Computed values

## zinc-blende gallium monophosphide (space group F-43m, No. 216), V(Ga)^0, supercell size: 32 atoms, chemical potential limit: P-rich
PET-OMat-S (machine-learned potential) results
E_f: 3.45 eV